Calculated properties

r2SCAN+rVV10 predicts that InAlSnF6 (Cm) has a F_vib(50 K) of 47 meV per atom, a F_vib(100 K) of 44 meV per atom, a F_vib(200 K) of 27 meV per atom, a F_vib(298 K) of 1 meV per atom, a F_vib(600 K) of -116 meV per atom and a F_vib(1000 K) of -330 meV per atom.

r2SCAN and r2SCAN+rVV10 gives brushite CaHPO₄·2H₂O an electronic dielectric constant of 2.47, an ionic contribution to the dielectric constant of 3.59, a RI of 1.57, a birefringence of 0.011, a sub-bandgap reflectance of 0.050 and an electronic polarizability volume of 9.35 Å³ per formula unit. In the lab, it shows a refractive index of 1.546 (brushite, at 589 nm, single listed index) and a size of the birefringence of 0.012 (brushite).

r2SCAN gives D022 TaAl3 (I4/mmm) a first moment of the normalized phonon density of states of 255 cm⁻¹, a Debye temperature from the mean lattice vibrational frequency of 490 K, a largest phonon band gap of 0 cm⁻¹, a zero-point energy (ZPE) of 47.5 meV per atom and a specific heat cv at 298 K of 0.332 J/(g K).

r2SCAN gives AgLa₂S₄ (P2₁/c) (at a temperature of 300 K) a phonon frequency below which 50% of the heat is carried for a grain size of 100 nm of 50 cm⁻¹ and a phonon frequency below which 90% of the heat is carried for a grain size of 100 nm of 147 cm⁻¹.

r2SCAN predicts that TaRhO₄ (I4₁md) (remark: signs depend on the cell's orientation) has a piezo constant e15 of -0.50 C/m², a piezo constant e31 of 0.22 C/m² and a piezo constant e33 of 0.73 C/m².

r2SCAN + spin-orbit coupling predicts that holes in Ag2HgI4 (I-4) has a (S²σ/τ)_max at room temperature of 7.2 ×10¹⁰ W/(m K² s), a (S²σ/τ)_max at T = 600 K of 20 ×10¹⁰ W/(m K² s) and a (S²σ/τ)_max at T = 900 K of 33 ×10¹⁰ W/(m K² s).

r2SCAN + spin-orbit coupling predicts that p-type carriers in Hg₄MgS₅ (I4̄m2) (remark: The undoped crystal's own electrons and holes change the coefficient by 10 μV/K or more up to 10¹⁹ per cm³ at 600 K and up to 10¹⁹ at 900 K, and the second set's often at heavier doping and lower temperature too. Those values, of which some even have their sign reversed, hang on the gap, and on giving electrons and holes the same relaxation time. r2SCAN usually makes a gap too narrow. HSE06 gives these bands a gap of 0.94 eV) has a Seebeck coefficient at 600 K and a carrier concentration of 1e+18 cm⁻³ of -27 μV K⁻¹, a Seebeck coefficient at 600 K and a carrier concentration of 1e+19 cm⁻³ of 423 μV K⁻¹, a Seebeck coefficient at 600 K and a carrier concentration of 1e+20 cm⁻³ of 256 μV K⁻¹ and a Seebeck coefficient at 600 K and a carrier concentration of 1e+21 cm⁻³ of 98 μV K⁻¹.

r2SCAN gives MgGeB2O6 (C2/c) (at 600 K) a phonon frequency below which 50% of the heat is carried for a grain size of 100 nm of 116 cm⁻¹ and a phonon frequency below which 90% of the heat is carried for a grain size of 100 nm of 450 cm⁻¹.

r2SCAN gives Li8TaNb7O24 (R3) a Li c-axis RMS displacement at 298 K of 0.133 Å, an rms vibrational amplitude of lithium in a direction perpendicular to c at 298 K of 0.114 Å, a Ta c-axis RMS displacement at 298 K of 0.056 Å, an rms vibrational amplitude of tantalum in a direction perpendicular to c at 298 K of 0.061 Å, a Nb c-axis RMS displacement at 298 K of 0.058 Å and an rms vibrational amplitude of niobium in a direction perpendicular to c at 298 K of 0.063 Å.

r2SCAN gives Ba3Fe2O5Te (P4/mmm) (at 300 K) a median mean free path of heat carriers of 12 nm, a median vg (heat carriers) of 2.5 km s⁻¹ and a thermal-conductivity-weighted median phonon lifetime of 6.2 ps.

r2SCAN predicts that ZnSnF6 (R-3) has a Fröhlich polaron constant α of conduction electrons of 3.57, an electron polaron binding energy Ep of 174 meV, a m*_pol (electron) of 1.2 m_e, a Fröhlich coupling constant α for holes of 9.83 and an averaged LO-phonon energy ELO of 46 meV.

r2SCAN predicts that Fe₃Sr₂O₃Se₂ (Pbam) (at a temperature of 300 K) has a phononic part of the thermal conductivity of 2.3 W/mK, a kL (no isotope scattering) of 2.4 W/mK, a lattice thermal conductivity including grain-boundary scattering (100 nm grains) of 2.0 W/mK, a lattice component of thermal diffusivity of 0.99 mm²/s, a CV per unit volume of 2.36 MJ/(m³ K) and an anharmonic phonon linewidth as a percentage of phonon frequency (weighted by heat capacity) of 3.0.

r2SCAN+rVV10 predicts that BaIn2P2 (P63/mmc) (at 300 K) has a size of cubic forces relative to harmonic forces in per cent for classical thermal motion of 19, a four-phonon share of heat-carrying phonon scattering in per cent of 9 and a percentage contribution of tunneling to thermal conductivity of 1.

HSE06 + spin-orbit coupling gives conduction electrons in BeMgTe₂ (P4̄m2) a (S²σ/τ)_max at T = 600 K subject to abs(S) ≥ 100 μV/K of 32 ×10¹⁰ W/(m K² s).

r2SCAN+rVV10 predicts that KZnSb (P63/mmc) (at 300 K) has a median velocity of phonons carrying heat along the worst-conducting direction of 1.5 km s⁻¹ and a median phonon scattering time for heat-carrying modes in the direction of poorest heat conduction of 15 ps.

PBEsol + spin-orbit coupling gives CsCl-type IrSc a ħω_p of 3.0 eV, a root mean square electron velocity on the Fermi surface of 0.55 ×10⁶ m/s, an Allen–Dynes logarithmically averaged phonon energy of 13 meV, a coupling-weighted RMS phonon energy of 23 meV, a λ⟨ω²⟩ of 20 meV² and a median phonon energy weighted by α²F(ω)/ω of 14 meV.

HSE06 + spin-orbit coupling gives conduction electrons in zinc-blende AlSb a (S²σ/τ)_max at room temperature subject to abs(S) ≥ 100 μV/K of 15 ×10¹⁰ W/(m K² s).

r2SCAN predicts that AgSr₂SbO₆ (P2₁/c) has an average on-site force constant of Ag of 375 N/m, an average on-site force constant of Sr of 118 N/m, an average on-site force constant of Sb of 531 N/m and an average on-site force constant of O of 190 N/m.

r2SCAN predicts that CuNdOTe (P4/nmm) has a V/N of 19.9 A^3/atom.

HSE06 gives the Ir 4f7/2 core level of Al₉Ir₂ (P2₁/c) a binding energy with respect to EF of 60.04 eV.

r2SCAN+rVV10 gives 2H-SnS2 (P-3m1) a 1D u_rms(Sn) at 298 K of 0.100 Å and a 1D u_rms(S) at 298 K of 0.101 Å.

r2SCAN + spin-orbit coupling predicts that p-type carriers in Ti₃Ba₂O₈ (C2/m) has a (S²σ/τ)_max at room temperature of 16 ×10¹⁰ W/(m K² s), a (S²σ/τ)_max at T = 600 K of 29 ×10¹⁰ W/(m K² s) and a (S²σ/τ)_max at T = 900 K of 34 ×10¹⁰ W/(m K² s).

r2SCAN + spin-orbit coupling predicts that conduction electrons in TiS₂ (P6₃mc) (remark: The undoped crystal's own electrons and holes change the coefficient by 10 μV/K or more up to 10¹⁹ per cm³ at 300 K, up to 10²⁰ at 600 K and up to 10²¹ at 900 K, and the second set's often at heavier doping and lower temperature too. Those values, of which some even have their sign reversed, hang on the gap, and on giving electrons and holes the same relaxation time. r2SCAN usually makes a gap too narrow. HSE06 gives these bands a gap of 0.68 eV) has a Seebeck coefficient at 600 K and a carrier concentration of 1e+18 cm⁻³ of 80 μV K⁻¹, a Seebeck coefficient at 600 K and a carrier concentration of 1e+19 cm⁻³ of 24 μV K⁻¹, a Seebeck coefficient at 600 K and a carrier concentration of 1e+20 cm⁻³ of -277 μV K⁻¹ and a Seebeck coefficient at 600 K and a carrier concentration of 1e+21 cm⁻³ of -168 μV K⁻¹.

HSE06 + spin-orbit coupling gives p-type carriers in Ga₂Cu₂TeSe₃ (C2) a Seebeck coefficient at room temperature and a carrier concentration of 1e+18 cm⁻³ of 456 μV K⁻¹, a Seebeck coefficient at room temperature and a carrier concentration of 1e+19 cm⁻³ of 270 μV K⁻¹, a Seebeck coefficient at room temperature and a carrier concentration of 1e+20 cm⁻³ of 122 μV K⁻¹ and a Seebeck coefficient at room temperature and a carrier concentration of 1e+21 cm⁻³ of 47 μV K⁻¹.